Calculated properties

Y2HfN3 (P-3m1), neutral nitrogen-site vacancy (next to 3 Hf and 3 Y), 24-atom host supercell
functional: r2SCAN
near-Fermi-level density of states (DOS, window half-width ≈ 0.4 eV): 0.222 states/eV per atom